Calculations on a Si vacancy close to the Si(001)/SiO2 interface in model no. 3 (d = 8.8 Å into Si from interface 2, 4 bonded Si neighbours) with HSE (remark: one site in one model; a nearby site is lower; a lower state of another sort isn't counted; the defect moves or rebonds away from this site; the carrier is trapped on other atoms nearby; this method missed its lab check) yield an E(-1/-2) − EV, with EV of Si of 1.07 eV, a thermodynamic transition level (-1/-2), energy below the conduction band minimum of Si of 0.06 eV, an ε(-1/-2) − E_VBM, a-SiO2 of 5.24 eV and a conduction band minimum of amorphous SiO2 minus the (-1/-2) charge transition level of 2.24 eV.